At the r2SCAN meta-GGA level, Hf incorporated on the C sublattice in 4H-silicon carbide (4H, C(h) site, q = +2, Hf off-site in an interstitial-vacancy-like geometry) shows an on-site IFC of Hf (softest axis) of 24.6 eV/Å², an intermediate principal on-site spring constant k_mid of hafnium of 35.0 eV/Å² and a maximum principal value of the onsite force-constant tensor Φ_ii of the hafnium atom of 39.9 eV/Å².